Calculated properties

At the HSE level, the in-layer Mo interstitial defect in free-standing ML 2H-MoTe₂ (remark: may be a broken-symmetry spin state; such sites, shapes and spins missed their lab check) shows a total spin moment, charge state 0 of 0.0 μ_B and a total spin moment, charge state -1 of 1 μ_B. At the HSE level, an N vacancy near the interface of SiO2 on Si3N4 (2.4 Å into the amorphous Si3N4 from interface 2, at a site bonded to 3 Si) (remark: one site in one model) shows a spin-only total magnetic moment of the supercell, charge state +1 of 0.00 μ_B and a shortest Si-Si distance across the vacancy in charge state +1 of 2.44 Å. According to HSE, interstitial O near the interface of amorphous HfO2 on amorphous In3GaZn2O8 (2.8 Å into the amorphous HfO2 from interface 1, bonded to 3 Hf + 1 O at charge +2, bonded to 3 Hf at charge -2) (remark: one site in one model; the defect moves or rebonds away from this site) has a spin-only total magnetic moment of the supercell, charge state -2 of 0.00 μ_B, a closest-neighbor bond length of the O atom, to Hf, charge state -2 of 2.076 Å and a partial charge of the oxygen atom from intrinsic atomic orbitals, charge state -2 of -0.80 e. According to HSE, Si_BV_N in an unsupported honeycomb BN monolayer (h-BN) (remark: such sites, shapes and spins missed their lab check) has a total spin moment, charge state +2 of 0.0 μ_B, a nearest-neighbor distance of the Si atom (to N) in the +2 charge state of 1.65 Å, a Bader (QTAIM) charge of the Si atom, q = +2 of 1.94 e, a total spin moment, charge state +1 of 1 μ_B, a nearest-neighbor distance of the Si atom (to N) in the +1 charge state of 1.70 Å and a Bader (QTAIM) charge of the Si atom, q = +1 of 1.98 e. At the HSE level, a Si dangling bond (backed by three Si, a model of the Pb1 centre) with B in place of the Si near the interface of Si(001) surface covered with SiO₂ (0.7 Å on the silicon side of interface no. 2) (remark: one site in one model) shows a spin-only total magnetic moment of the supercell, charge state -1 of 1 μ_B, a closest-neighbor bond length of the B atom, to Si, charge state -1 of 2.005 Å, a partial charge of the boron atom from intrinsic atomic orbitals, charge state -1 of -0.83 e and a largest Hirshfeld-projected spin on any one atom, an B atom, charge state -1 of 0.45 μ_B. According to HSE, an O vacancy with 2 N in place of 2 O beside it near the interface of amorphous Al2O3 on amorphous InGaZnO4 (6.4 Å into the amorphous InGaZnO4 from interface 1) (remark: one site in one model) has a spin-only total magnetic moment of the supercell, charge state +1 of 1 μ_B and a largest Hirshfeld-projected spin on any one atom, an N atom, charge state +1 of 0.77 μ_B. At the HSE level, N adatom on a freestanding 2H-MoSe₂ monolayer (remark: the same atoms are lower as another defect; the spin is unsure; such sites, shapes and spins missed their lab check) shows a total spin moment, charge state +1 of 0.0 μ_B. At the HSE level, H_i near the amorphous SiO₂/amorphous InGaZnO₄ interface, model 2 (d = 5.0 Å from interface 2 into a-SiO₂, bonding: 1 O (q = +1), 1 Si (q = -1)) (remark: one site in one model) shows a spin-only total magnetic moment of the supercell, charge state +1 of 0.00 μ_B, a closest-neighbor bond length of the H atom, to O, charge state +1 of 0.979 Å and a partial charge of the hydrogen atom from intrinsic atomic orbitals, charge state +1 of 0.43 e.